PBEsol gives an Mo-site Cu substitution at the coincidence interface joining tetragonal MoSi$_2$(110) to O-terminated α-quartz-type SiO$_2$(0001) (1 solute per 1.59 nm², 9:7 surface unit cell match, twist angle 19°, SiO$_2$ strain 4.4% and 4%) (remark: not checked against measurements; an idealized interface, with no sites tried inside the SiO2; the partner has distorted) a segregation energy from a substitutional site in bulk MoSi2 (negative if bound) (most stable site) of -2.98 eV.